First-principles data

When the (111) surface of TiRh2Cu [P4/mmm] is calculated with r2SCAN+rVV10, the work function is 4.9 eV.